First-principles data

r²SCAN+SOC predicts that a neutral In-on-Ba antisite defect (In_Ba) in Ba2Pd3In (R-3m) (24-atom cell, from the pure elements) (remark: doubtful: it includes the strain energy of another functional's geometry) has a defect formation energy of 0.06 eV. LDA gives a neutral Zn vacancy (V_Zn) (site 1 of 2) in MgZnO2 (P-421m) (32-atom cell, from the pure elements) (remark: doubtful: it includes the strain energy of another functional's geometry) a defect formation energy of 6.28 eV. HSE06 gives a neutral Pb-on-Zr antisite defect (Pb_Zr) in PbZrO3 (Imma) (30-atom cell, from the pure elements) a defect formation energy of 8.57 eV. r2SCAN predicts that a neutral Ar interstitial defect (Ar_i) in ZrVO4 (C2/m) (36-atom cell, from the pure elements) has a defect formation energy of 1.14 eV. PBEsol predicts that a neutral N vacancy (V_N) (site 6 of 6) in ScAl2N3 (P3m1) (48-atom cell, from the pure elements) has a defect formation energy of 5.44 eV. PBEsol gives a neutral S vacancy (V_S) in Ca3STe2 (P63/mmc) (36-atom cell, from the pure elements) a defect formation energy of 4.78 eV. MACE-MPA-0 (machine-learned potential) predicts that a neutral C interstitial in Na (Im-3m) (32-atom cell, from the pure elements) has a defect formation energy of 3.52 eV. mBEEF predicts that a neutral F vacancy (4-fold site) in KLi2F3 (I4/mmm) (54-atom cell, from the pure elements) (remark: doubtful: it includes the strain energy of another functional's geometry) has a defect formation energy of 7.23 eV. SG4 gives a neutral Te-on-Mo antisite defect (Te_Mo) (site 2 of 3) in TaMo3Se7Te (P3m1) (36-atom cell, from the pure elements) (remark: doubtful: it includes the strain energy of another functional's geometry) a defect formation energy of 4.17 eV. r2SCAN gives a neutral Al-on-Cu antisite defect (Al_Cu) (next to 8 Al, 3 Cu and 3 Ni) in CoNi2Cu3Al6 (Cmmm) (24-atom cell, from the pure elements) a defect formation energy of 1.14 eV. PBEsol gives a neutral Ag vacancy (V_Ag) in MgYAgCu (F-43m) (32-atom cell, from the pure elements) a defect formation energy of 0.75 eV. AM05 gives a neutral Al vacancy in BiRu2AlO6 (R3) (40-atom cell, from the pure elements) (remark: doubtful: it includes the strain energy of another functional's geometry) a defect formation energy of 4.74 eV. PBEsol predicts that a neutral S vacancy (site 2 of 5) in Cd4Zn2S5Te (P3m1) (36-atom cell, from the pure elements) has a defect formation energy of 2.75 eV. N12 gives the neutral O self-interstitial (O_i) in W2TiVO8 (Imm2) (36-atom cell, from the pure elements) (remark: doubtful: it includes the strain energy of another functional's geometry) a defect formation energy of 0.44 eV. r2SCAN gives a neutral Sb-on-As antisite (site 1 of 2) in Ga6P3As2Sb (Pm) (24-atom cell, from the pure elements) a defect formation energy of 0.68 eV. HSE06 predicts that a neutral Zn vacancy (next to 3 Zn) in Y2PtZn3 (Pmm2) (24-atom cell, from the pure elements) (remark: doubtful: it includes the strain energy of another functional's geometry) has a defect formation energy of 1.45 eV. SevenNet-0 (machine-learned potential) gives a neutral Cd vacancy (V_Cd) in CdZn3O4 (P21) (32-atom cell, from the pure elements) a defect formation energy of 3.84 eV. r2SCAN predicts that a neutral Ti vacancy (V_Ti) (next to 6 N) in Ti2Nb4CN5 (P1) (36-atom cell, from the pure elements) has a defect formation energy of 2.08 eV. HSE06 predicts that the neutral Y self-interstitial (Y_i) in Y2Cu2Ga (C2/m) (35-atom cell, from the pure elements) (remark: doubtful: it includes the strain energy of another functional's geometry) has a defect formation energy of 3.40 eV. PET-OMat-S (machine-learned potential) gives a neutral Pb vacancy in PbRu2ZrO6 (R3) (40-atom cell, from the pure elements) a defect formation energy of 0.51 eV. PBEsol predicts that a neutral Zn-on-Cr antisite defect (Zn_Cr) in ZnB2CrO6 (R-3) (40-atom cell, from the pure elements) has a defect formation energy of 3.22 eV. PBEsol predicts that a neutral Sb vacancy (V_Sb) in RhZnSb (F-43m) (24-atom cell, from the pure elements) has a defect formation energy of 2.78 eV. BEEF-vdW gives a neutral As vacancy (V_As) (next to 3 Mo and 1 Nb) in MoNbAs3 (C2/m) (30-atom cell, from the pure elements) (remark: doubtful: it includes the strain energy of another functional's geometry) a defect formation energy of 2.59 eV. r2SCAN predicts that a neutral Ga vacancy (site 5 of 7) in Ga7P2As5 (Cm) (28-atom cell, from the pure elements) has a defect formation energy of 3.79 eV. PBEsol predicts that a neutral Rh vacancy (V_Rh) in RhNiZn2 (Fm-3m) (32-atom cell, from the pure elements) has a defect formation energy of 0.97 eV. PET-MAD-S 1.6 (machine-learned potential) predicts that a neutral B interstitial defect (B_i) in Sr2Zn4AlGe3 (P-4m2) (30-atom cell, from the pure elements) has a defect formation energy of 1.93 eV. PET-OMat-S (machine-learned potential) predicts that a neutral Se vacancy (V_Se) (site 2 of 2) in Cd4Se3Te (Amm2) (32-atom cell, from the pure elements) has a defect formation energy of 2.48 eV. r2SCAN predicts that a neutral Te-on-Se antisite defect (Te_Se) in a sheet of ZrSeTe (48-atom cell, from the pure elements) has a defect formation energy of 0.80 eV. PBEsol predicts that a neutral Mg vacancy (site 1 of 2) in Mg3ZnO4 (C2/c) (32-atom cell, from the pure elements) has a defect formation energy of 8.01 eV. r²SCAN+SOC gives a neutral Ga vacancy (V_Ga) in ZrRuCoGa (F-43m) (32-atom cell, from the pure elements) a defect formation energy of 4.51 eV. PBEsol gives a neutral Ni-on-Fe antisite defect (Ni_Fe) (next to 5 Co, 6 Fe and 1 Ni) in Mn2Fe3Co4Ni3 (Cm) (36-atom cell, from the pure elements) (remark: doubtful) a defect formation energy of -0.16 eV. MACE-MPA-0 (machine-learned potential) predicts that a neutral Ba vacancy (V_Ba) (4-fold site) in Ba3PtO4 (I4/mmm) (32-atom cell, from the pure elements) has a defect formation energy of 1.77 eV.